Simulation summary

Calculations on an Ag₂Ga(112̄1) slab [P6̄2m, no. 189] with DFT (r2SCAN) yield an E_surf of 0.80 J m⁻².
Calculations on the (0001) surface of PbInO2 [R-3m] with DFT (r2SCAN) yield an E_surf of 0.45 J m⁻².